| crystal | symmetry | system | method | remark | result |
|---|---|---|---|---|---|
| diamond cubic silicon | - | Au_Si–O_i center, spin-1/2 center with charge 0, near-Cs symmetry | r²SCAN on HSE06 geometries | - | net unpaired spin on all gold atoms combined 0.16 electrons; net unpaired spin on all oxygen atoms combined 0.00 electrons; net unpaired spin on all silicon atoms combined 0.84 electrons |
| β-Si3N4 | P63/m | interstitial Au, charge -2, spin 1/2, about Cs symmetry | PBEsol on HSE06 geometries | this charge is never the stable one | net unpaired spin on all gold atoms combined 0.09 electrons; net unpaired spin on all nitrogen atoms combined 0.38 electrons; net unpaired spin on all silicon atoms combined 0.53 electrons |
| IGZO | P2/m | point defect Au_Ga, row-ordered Ga/Zn, charge state +1, S = 1/2, approximate Cs symmetry | PBEsol on HSE06 geometries | - | net unpaired spin on all gold atoms combined 0.23 electrons; net unpaired spin on all gallium atoms combined 0.00 electrons; net unpaired spin on all indium atoms combined 0.00 electrons; net unpaired spin on all oxygen atoms combined 0.70 electrons; net unpaired spin on all zinc atoms combined 0.07 electrons |
| monoclinic hafnium dioxide | - | point defect Au_Hf, spin-1/2 center with charge -2 and roughly C1 symmetry | PBEsol on HSE06 geometries | - | net unpaired spin on all gold atoms combined 0.49 electrons; net unpaired spin on all hafnium atoms combined 0.04 electrons; net unpaired spin on all oxygen atoms combined 0.47 electrons |
| alpha-quartz silicon dioxide | P3221 | point defect Au_i, spin-1/2 center with charge +2 and roughly C2 symmetry | r²SCAN on HSE06 geometries | - | net unpaired spin on all gold atoms combined 0.55 electrons; net unpaired spin on all oxygen atoms combined 0.46 electrons; net unpaired spin on all silicon atoms combined -0.01 electrons |